DFT results

With r2SCAN, we obtain for SrTi$_2$O$_5$ [Pmmn, orthorhombic] (temperature: 300) a phonon thermal conductivity along the c axis at 300 K from r2SCAN Boltzmann transport calculations of 4.26 W/mK. Calculations on Mg$_4$NiO$_5$ [C2/m, monoclinic] (double counting: following, kelvin: 600) with r²SCAN+DMFT at 600 K, paramagnetic yield a gap in the paramagnetic DMFT spectral function of 6.0 eV, a largest persistent on-site moment along one axis in the paramagnetic DMFT solution of 1.89 μ_B and a maximum instantaneous local moment along a single axis (DMFT) of 1.91 μ_B. With HSE06, we obtain for HfSn$_6$S$_8$ [Fm-3m, cubic] a calculated VBM–CBM gap of 0.64 eV. Calculations on CuPt-ordered InAs$_{0.5}$P$_{0.5}$ [R3m, rhombohedral] (temperature: 300) with r²SCAN+rVV10 yield a phonon thermal conductivity along the c axis at 300 K from r2SCAN Boltzmann transport calculations of 33.99 W/mK.